DFT results

adsorbed SiH2 on Si-terminated Mo3Si(110) | r2SCAN+rVV10//rev-vdW-DF2 (remark: the same calculation in rev-vdW-DF2 missed its lab check) | formation energy ΔEf with respect to gaseous SiH4 and H2: -1.04 eV
atomic O adsorbate on Si-terminated t-MoSi2(112) with 16.9 preadsorbed Si/nm², 1.24 nm² surface supercell | r2SCAN+rVV10//rev-vdW-DF2 (remark: the same calculation in rev-vdW-DF2 missed its lab check on clean surfaces; the surface itself rearranges; the layer rearranges into a lower form than its reference) | formation energy ΔEf with respect to gaseous H2O and H2: -1.90 eV | ΔE_ads relative to the clean surface (positive = weaker adsorption): -1.00 eV
Ru(PF3)3 adsorbed on Ru(0001) | r2SCAN+rVV10//rev-vdW-DF2 (remark: the same calculation in rev-vdW-DF2 missed its lab check; some starts fell apart, so it may be short-lived) | E_f (vs. Ru(s), HF(g), PH3(g), H2(g)): -8.64 eV
Sc(CH3)I2 adsorbed on the Al/Sc termination of Al3Sc(111) | optB88-vdW//rev-vdW-DF2 (remark: the same calculation in rev-vdW-DF2 missed its lab check) | E_f (vs. Sc(s), CH4(g), HI(g), H2(g)): -5.16 eV
interstitial Cl in amorphous In-Zn oxide (In:Zn = 2:1), at a site where it rests at charge -1 as a chloride ion, with Cl bonded to Zn at 2.21 Å, In at 2.80 Å, Fermi level at the conduction band minimum, against ½Cl2 | r²SCAN (remark: a learned potential made the glass; not checked against measurements; one site in one model; includes a lasting rearrangement of the glass) | formation energy of the defect in the -1 charge state: -0.50 eV
cyclo-C(CHCH)CCCHCHCH adsorbed on Mo(321) | r2SCAN+rVV10//rev-vdW-DF2 (remark: the same calculation in rev-vdW-DF2 missed its lab check) | formation energy ΔEf with respect to gaseous CH4 and H2: 6.80 eV
Cl-precovered Rh(111) (6.0 Cl per nm²) with adsorbed COOH, 1.01 nm² surface supercell | r2SCAN+rVV10//rev-vdW-DF2 (remark: the same calculation in rev-vdW-DF2 missed its lab check on clean surfaces; the slab's lower magnetic state isn't used) | reaction energy to form it from the gases H2O, CH4 and H2: 1.42 eV | ΔE_ads relative to the clean surface (positive = weaker adsorption): 0.21 eV
Cu(CH3C(O)CHC(CH2)O)(P(CH3)3) adsorbed on Cu(111) | r2SCAN+rVV10//rev-vdW-DF2 (remark: the same calculation in rev-vdW-DF2 missed its lab check) | ΔEf (vs. Cu(s), CH4(g), H2O(g), PH3(g), H2(g)): 5.98 eV
F-precovered Ir(111) (13.6 F per nm²) with adsorbed BH2, 1.03 nm² surface supercell | r2SCAN+rVV10//rev-vdW-DF2 (remark: the same calculation in rev-vdW-DF2 missed its lab check on clean surfaces) | formation energy ΔEf with respect to gaseous BH3 and H2: -1.21 eV | ΔE_ads relative to the clean surface (positive = weaker adsorption): 1.41 eV
interstitial F in a non-crystalline In-Ga-Zn mixed oxide (In:Ga:Zn = 1:3:6 by moles of metal), site where it relaxes to a fluoride ion in the -1 charge state, F coordinated to Ga (1.95 Å) and Zn (2.02 Å), Fermi level at the CBM, relative to ½F2 | DD-PBE0 (remark: a learned potential made the glass; not checked against measurements; one site in one model) | formation energy of the defect in the -1 charge state: -4.25 eV
CCNH adsorbed on the Ni/Si termination of NiSi(111) | optB88-vdW//rev-vdW-DF2 (remark: the same calculation in rev-vdW-DF2 missed its lab check) | reaction energy to form it from the gases CH4, NH3 and H2: 2.95 eV
CH3CHCH(ads) on Si-terminated TiSi2(111), C54 phase | optB88-vdW//rev-vdW-DF2 (remark: the same calculation in rev-vdW-DF2 missed its lab check) | formation energy ΔEf with respect to gaseous CH4 and H2: 2.34 eV
CH3C(CH)OH adsorbed on the Co/Si termination of CoSi2(110) | r2SCAN+rVV10//rev-vdW-DF2 (remark: the same calculation in rev-vdW-DF2 missed its lab check) | reaction energy to form it from the gases CH4, H2O and H2: 2.68 eV
(N2)_i in a-In2O3, at a void-edge site hosting molecular N2 at q = 0, neither N coordinated to a metal, EF = EC, N2 gas reference | HSE (remark: a learned potential made the glass; not checked against measurements; without dispersion; one site in one model) | formation energy of the defect in the 0 charge state: 1.65 eV
interstitial H near the interface of SiO2 on Si0.75Ge0.25(001) strained to Si, 3.9 Å into the Si0.75Ge0.25 from interface 2, bonded to 2 Si at charge +1, bonded to 1 Si at charge -1, Fermi level at the VBM of Si0.75Ge0.25, against H2 molecules | HSE (remark: one site in one model; not checked against measurements) | formation energy, charge state +1: 1.02 eV | formation energy, charge state 0: 1.61 eV | formation energy, charge state -1: 1.98 eV
SiHOC(CH3)(CHC(CH3)(O))* on Ni(111) | rev-vdW-DF2 (remark: this method missed its lab check) | formation energy relative to CH4(g), H2O(g), SiH4(g) and H2(g): 2.64 eV